{"formula": "CoCuBe₂", "sg": "I4/mmm", "xc": "DFT-PBEsol", "net magnetization [Bohr magnetons per atom]": 0.0}
{"formula": "Sr₂GaSn", "sg": "C2/m", "xc": "DFT-r2SCAN", "E_form [eV per atom]": -0.7}
{"formula": "NpS3", "sg": "P21/m", "xc": "DFT-r2SCAN", "remark": "the magnetic order is undecided", "maximum on-site magnetic moment [μ_B]": 2.98, "saturation magnetization [T]": 0.35, "energy by which FM order is favored over the best competing order [meV per magnetic atom]": 0.0}
{"formula": "NbH₂", "sg": "P6₃mc", "xc": "DFT-r2SCAN", "maximum phonon frequency ω_max at the Gamma point (no NAC) [cm⁻¹]": 1453, "min. optical phonon freq. [cm⁻¹]": 117, "vibrational frequency of H with all other atoms fixed [cm⁻¹]": 1205}